DFT results

Formula	Symmetry	System	Method	Result	measured
SnTi2C MAX phase	#194	-	DFT (r2SCAN)	V/N 14.9 Å3/atom	-
defect chalcopyrite Ga2ZnTe4	#82	-	hybrid DFT (HSE06)	calculated electronic band gap 1.80 eV	band gap = 1.35 eV (defect chalcopyrite, 298 K)
Co5B16	#51	-	DFT (r2SCAN)	bulk elastic modulus 275 GPa	-
Fe2BaO4	#36	transition: Néel	HSE06 fit to orders	mean-field Néel temperature T_N from HSE06 energy mapping 1297 K; Curie-Weiss temperature from HSE06 energy mapping -1310 K; HSE06 spin-wave bandwidth from exchange constants fitted to magnetic orderings 135 meV; spin-wave velocity (HSE06, total-energy mapping) 37.6 km/s	-